Computed values

With MACE-MPA-0 (machine-learned potential), we obtain for RuCr8 in I4/mmm (remark: without LO-TO splitting) a top zone-centre optical mode of 293 cm⁻¹.

Calculations on InSb3S6 in P21/m with rVV10 (remark: without LO-TO splitting) yield a top zone-centre optical mode of 284 cm⁻¹.

With GGA-PBEsol, we obtain for ScYSb2 in P-3m1 (remark: without LO-TO splitting) a top zone-centre optical mode of 252 cm⁻¹.

With MACE-MPA-0 (machine-learned potential), we obtain for Ag2AuPt in P-6m2 (remark: without LO-TO splitting) a top zone-centre optical mode of 156 cm⁻¹.

With GGA-PBEsol, we obtain for Zn2MgS2Se in Imm2 (remark: without LO-TO splitting) a top zone-centre optical mode of 364 cm⁻¹.

With MACE-MPA-0 (machine-learned potential), we obtain for PdBaP in P63/mmc (remark: without LO-TO splitting) a top zone-centre optical mode of 206 cm⁻¹.

Calculations on In4MgSr5 in P4/mmm with GGA-PBEsol (remark: without LO-TO splitting) yield a top zone-centre optical mode of 160 cm⁻¹.

Calculations on AlSc2N3 in P21/m with PET-MAD-S 1.6 (machine-learned potential) (remark: without LO-TO splitting) yield a top zone-centre optical mode of 744 cm⁻¹.

Calculations on CoLaGeN in P4/nmm with MACE-MPA-0 (machine-learned potential) (remark: without LO-TO splitting) yield a top zone-centre optical mode of 516 cm⁻¹.

With GGA-PBEsol, we obtain for AlHg2AgS4 in I-42m (remark: without LO-TO splitting) a top zone-centre optical mode of 415 cm⁻¹.

Calculations on ZnCu2SiS3Se in Cm with GGA-PBEsol (remark: without LO-TO splitting) yield a top zone-centre optical mode of 484 cm⁻¹.

Calculations on Ga2Pd6Sc in C2/m with PET-OMat-S (machine-learned potential) (remark: without LO-TO splitting) yield a top zone-centre optical mode of 244 cm⁻¹.